DFT results

Formula & Space group & System & Functional & Average transverse strain [%] \\
\hline
CdGa4P4Se & R3m & -1% uniaxial strain along [0001] & DFT-r2SCAN & 0.215 \\
Nb₂CuS₅O & P1, No. 1 & uniaxially strained by +1.5% along [010] & DFT-r2SCAN & -0.411 \\
bismuth tungsten oxide (Bi₂WO₆) & Aea2, No. 41 & uniaxially strained by -1.5% along [010] & DFT-r2SCAN & 0.342 \\
ordered Mg₀.₅Zn₀.₅O & R3m, No. 160 & uniaxially strained by -3% along [112̄0] & DFT-r2SCAN & 0.978 \\
AlGaNP & P3m1, No. 156 & uniaxially strained by -2.25% along [112̄0] & DFT-r2SCAN & 0.518 \\
ordered Rb₀.₅K₁.₅NaAs & P3m1, No. 156 & uniaxially strained by -1% along [112̄0] & DFT-HSE06 & 0.274 \\
zinc silicon nitride (ZnSiN₂) & P3m1, No. 156 & uniaxially strained by -0.75% along [112̄0] & DFT-r2SCAN & 0.175 \\
silicon monophosphide (SiP) & R3m, No. 160 & uniaxially strained by +1% along [11̄00] & rev-vdW-DF2 & -0.191 \\
Bi3SbSe2Te4 & R3m & +1.5% uniaxial strain along [1-100] & r2SCAN+D3(BJ) & -0.507 \\
Sn₃Ge₂C & I4̄m2, No. 119 & uniaxially strained by -1% along [001] & DFT-r2SCAN & 0.301 \\
In₂ScYN₄ & R3̄m, No. 166 & uniaxially strained by +0.8% along [0001] & DFT-PBEsol & -0.165 \\
wurtzite zinc monoselenide & P6₃mc, No. 186 & uniaxially strained by +1% along [11̄00] & DFT-r2SCAN & -0.281 \\
tetragonal LaVO4 & I41/amd & +2% uniaxial strain along [001] & DFT-PBEsol & -0.646 \\
chalcopyrite zinc tin antimonide & - & uniaxially strained by -2% along [110] & DFT-r2SCAN & 0.491 \\
lithium indium ditelluride (LiInTe₂) & P3̄m1, No. 164 & uniaxially strained by -0.75% along [112̄0] & DFT-HSE06 & 0.230 \\
GeSiC & P3m1, No. 156 & uniaxially strained by -2% along [0001] & DFT-r2SCAN & 0.739 \\